{"formula": "B2 W0.5Mo0.5", "sg": "Pm-3m", "xc": "PET-MAD-S 1.6 (machine-learned potential)", "remark": "without LO-TO splitting", "ω_max(Γ) [cm⁻¹]": 178}